Simulation summary

## orthorhombic Al5Sb3Te3 [I2_12_12_1, #24], Zr_{Al}
the study of a defect in HSE06 (with r2SCAN+rVV10's lattice and size correction) results
ionisation energy of the Zr donor (E_CBM − ED) from HSE06: 1.03 eV
deepest defect transition level measured from the nearer of the VBM and CBM (HSE06): 0.79 eV

## rhombohedral Ba3As2Se6 [R3c, #161], Zr_{As}
the study of a defect in HSE06 (with r2SCAN+rVV10's lattice and size correction) results
ionisation energy of the Zr donor (E_CBM − ED) from HSE06: 1.13 eV
defect acceptor ionization energy EA − EV calculated with HSE06: 1.55 eV
deepest defect transition level measured from the nearer of the VBM and CBM (HSE06): 1.13 eV